Tl2LaSrAs3 (P2_1/m, No. 11) by r²SCAN+rVV10 -> volume 29.6 Å³ per atom
ε-dititanium nitride by phonons alone in r²SCAN, at 300 K -> mean free path of electrons at 300 K in r2SCAN 5.9 nm